Simulation summary

rhombohedral LaPt2Zn [No. 166] by r2SCAN → interband ε2 (0.5 eV) 41, interband ε2 (0.75 eV) 58, interband ε2 (1 eV) 37, interband ε2 (1.25 eV) 22, interband ε2 (1.5 eV) 19, interband ε2 (2 eV) 18
trigonal Zr2NiAu3Al2 [No. 156] by r2SCAN → interband ε2 (3 eV) 18, interband ε2 (5 eV) 9.4
hexagonal BaMg3Ag [No. 194] by r2SCAN → interband ε2 (3 eV) 7.6, interband ε2 (5 eV) 2.6
tetragonal LaCo2Al2B [No. 123] by r2SCAN → interband ε2 (3 eV) 13, interband ε2 (5 eV) 8.0
trigonal SrMgIn2Ga2 [No. 164] by r2SCAN → interband ε2 (3 eV) 9.4, interband ε2 (5 eV) 5.3
tetragonal MgGaN [No. 129] by r2SCAN → interband ε2 (0.5 eV) 11, interband ε2 (0.75 eV) 4.3, interband ε2 (1 eV) 1.7, interband ε2 (1.25 eV) 1.1, interband ε2 (1.5 eV) 0.83, interband ε2 (2 eV) 1.5
cubic Ca6Ga2N [No. 225] by r2SCAN → interband ε2 (0.5 eV) 11, interband ε2 (0.75 eV) 3.8, interband ε2 (1 eV) 2.2, interband ε2 (1.25 eV) 2.8, interband ε2 (1.5 eV) 6.8, interband ε2 (2 eV) 15
rhombohedral Sc3Ag2Zn7 [No. 166] by r2SCAN → interband ε2 (0.5 eV) 89, interband ε2 (0.75 eV) 49, interband ε2 (1 eV) 29, interband ε2 (1.25 eV) 19, interband ε2 (1.5 eV) 13, interband ε2 (2 eV) 8.2
orthorhombic CaNi [No. 63] by r2SCAN → interband ε2 (3 eV) 9.9, interband ε2 (5 eV) 3.0
TbAs [Fm-3m] by r2SCAN → interband ε2 (3 eV) 9.3, interband ε2 (5 eV) 9.4
tetragonal Zr5TaSi4 [No. 83] by r2SCAN → interband ε2 (0.5 eV) 45, interband ε2 (0.75 eV) 31, interband ε2 (1 eV) 26, interband ε2 (1.25 eV) 23, interband ε2 (1.5 eV) 23, interband ε2 (2 eV) 18
V12WGe3 [Pmmm] by r2SCAN → interband ε2 (3 eV) 20, interband ε2 (5 eV) 10
tetragonal Zr5Co2Pt [No. 140] by r2SCAN → interband ε2 (3 eV) 16, interband ε2 (5 eV) 10
orthorhombic LaNi2PN [No. 63] by r2SCAN → interband ε2 (3 eV) 8.0, interband ε2 (5 eV) 6.6
SrLaZn2 [P4/mmm] by r2SCAN → interband ε2 (3 eV) 6.1, interband ε2 (5 eV) 3.9
orthorhombic FeZn2 [No. 63] by r2SCAN → interband ε2 (0.5 eV) 43, interband ε2 (0.75 eV) 42, interband ε2 (1 eV) 32, interband ε2 (1.25 eV) 23, interband ε2 (1.5 eV) 19, interband ε2 (2 eV) 19
orthorhombic LiSr2PtN2 [No. 47] by r2SCAN → interband ε2 (3 eV) 6.1, interband ε2 (5 eV) 3.4
hexagonal Zr3NiRh2Ga3 [No. 189] by r2SCAN → interband ε2 (0.5 eV) 42, interband ε2 (0.75 eV) 17, interband ε2 (1 eV) 24, interband ε2 (1.25 eV) 32, interband ε2 (1.5 eV) 30, interband ε2 (2 eV) 27
monoclinic Y5ZrAs6 [No. 12] by r2SCAN → interband ε2 (3 eV) 10, interband ε2 (5 eV) 9.1
hexagonal Sc3Mg3Pd2 [No. 189] by r2SCAN → interband ε2 (3 eV) 7.6, interband ε2 (5 eV) 6.1
hexagonal Hf4GaC2Se [No. 187] by r2SCAN → interband ε2 (0.5 eV) 42, interband ε2 (0.75 eV) 34, interband ε2 (1 eV) 28, interband ε2 (1.25 eV) 23, interband ε2 (1.5 eV) 21, interband ε2 (2 eV) 17
orthorhombic InGa2 [No. 74] by r2SCAN → interband ε2 (0.5 eV) 154, interband ε2 (0.75 eV) 123, interband ε2 (1 eV) 90, interband ε2 (1.25 eV) 71, interband ε2 (1.5 eV) 49, interband ε2 (2 eV) 26
tetragonal Zr2NbSi2 [No. 127] by r2SCAN → interband ε2 (0.5 eV) 44, interband ε2 (0.75 eV) 38, interband ε2 (1 eV) 34, interband ε2 (1.25 eV) 28, interband ε2 (1.5 eV) 24, interband ε2 (2 eV) 17
cubic TaNbMoMn [No. 216] by r2SCAN → interband ε2 (0.5 eV) 66, interband ε2 (0.75 eV) 51, interband ε2 (1 eV) 36, interband ε2 (1.25 eV) 29, interband ε2 (1.5 eV) 26, interband ε2 (2 eV) 26